- the gas-phase abstraction W(CH3)6 + OH → W(CH2)(CH3)5 + H2O: ωB97X-D3(BJ) O-H distance (new bond in the second product) 0.96 Å, O-H Mayer bond order (new bond in the second product) 1.00, Hirshfeld charge on the O in the second product -0.33 e
- the reactant complex of the gas-phase oxidative addition NbCp(CO)3 + H2O → NbHCp(OH)(CO)3, singlet: ωB97X-D3(BJ) O-H distance (bond that the reaction breaks) 0.97 Å, O-H Mayer bond order (bond that the reaction breaks) 0.96, Nb-O distance (bond that the reaction forms) 2.37 Å, Nb-O Mayer bond order (bond that the reaction forms) 0.33, Nb-H distance (bond that the reaction forms) 2.91 Å, Nb-H Mayer bond order (bond that the reaction forms) 0.03
- gas-phase reaction of the precursor Rh(hfac)(CO) with the co-reactant H2O, giving RhH(hfac)(OH)(CO) by oxidative addition, hfac: hexafluoroacetylacetonate: ωB97X-D3(BJ) (remark: a species has a lower, rearranged form) O-H distance (broken bond, in the product) 2.61 Å, O-H Mayer bond order (broken bond, in the product) 0.02, Rh-O distance (new bond in the product) 1.92 Å, Rh-O Mayer bond order (new bond in the product) 1.00, Rh-H distance (new bond in the product) 1.50 Å, Rh-H Mayer bond order (new bond in the product) 0.97
- the reactant complex of the gas-phase oxidative addition Ru(cod)(CO)2 + H2O → RuH(cod)(OH)(CO)2, singlet; cod: 1,5-cyclooctadiene: ωB97X-D3(BJ) O-H distance (bond that the reaction breaks) 0.97 Å, O-H Mayer bond order (bond that the reaction breaks) 0.97, Ru-O distance (bond that the reaction forms) 2.41 Å, Ru-O Mayer bond order (bond that the reaction forms) 0.24, Ru-H distance (bond that the reaction forms) 2.81 Å, Ru-H Mayer bond order (bond that the reaction forms) 0.00